Calculated properties

Compound & Space group & Case & Functional & Remark & Result \\
\hline
Cs2RuZnC6N6 & Fm-3m & - & rSCAN & - & calculated smallest valence-to-conduction band gap at the same k-point 5.080 eV \\
HgZnSSe & No. 160 & - & GGA-PBEsol & - & frequency of the lowest Γ-point optical mode (negative values denote imaginary frequencies) 21.68 cm⁻¹ \\
Sn$_{6}$Si$_{3}$Ge & No. 160 & at 3 GPa & PBE0 & - & atomic volume 28 Å^3/atom \\
MgZrRuCu & No. 99 & - & HSE & - & calculated VBM–CBM gap 0.0 eV \\
Al$_{2}$Ge$_{4}$O$_{11}$ & No. 2 & - & HSE06+D3(BJ) & - & calculated VBM–CBM gap 4.3 eV \\
CaReF$_{6}$ & No. 148 & +1% isotropic strain within the (11-20) plane & HSEsol & - & max. atomic spin moment m$_{s}$ 1.775 Bohr magnetons \\
GaAl$_{2}$P$_{3}$ & No. 20 & - & mBJ & - & calculated smallest valence-to-conduction band gap at the same k-point 2.440 eV \\
InAl$_{3}$Sb$_{3}$As & No. 160 & - & PET-OMat-S (machine-learned potential) & without LO-TO splitting & highest optical phonon frequency at Γ 340 cm⁻¹ \\
ScInSSe & No. 160 & - & SevenNet-0 (machine-learned potential) & - & G$_{H}$ 12.44 GPa; Young's modulus (Voigt–Reuss–Hill average) 32.91 GPa; second-order elastic constant C$_{11}$ 56.91 GPa; second-order elastic constant C$_{12}$ 21.11 GPa; second-order elastic constant C$_{13}$ 18.10 GPa; second-order elastic constant C$_{33}$ 50.99 GPa \\
Mg2CdZnO4 & Pmmm & - & RS-DDH & - & calculated smallest valence-to-conduction band gap at the same k-point 3.365 eV \\
YInCO & No. 166 & - & LDA & - & formation energy -1.3 eV atom⁻¹ \\
Ni$_{2}$CuIn & No. 123 & - & vdW-DF-cx & - & density of states N(E) averaged over approximately E$_{F}$ ± 0.2 eV 0.354 states/eV per atom; avg. Fermi velocity v$_{F}$ 4.149 10⁵ m/s \\